Calculated properties

| Compound | Space group | System | Functional | Remark | Result |
|---|---|---|---|---|---|
| Ba2ZrMnO6 | P4/mmm | - | PW91 | not the ground state | density of states within about 0.4 eV of the Fermi level 0.124 states/eV per atom; spin polarisation near the Fermi level 72.71 %; largest spin moment on one atom 2.845 μB |
| HfTi2TaSi8 | Pm | neutral missing Si atom (site 4 of 8), 24-atom cell, from the pure elements | GGA-PBEsol | doubtful: it includes the strain energy of another functional's geometry | formation energy 1.27 eV |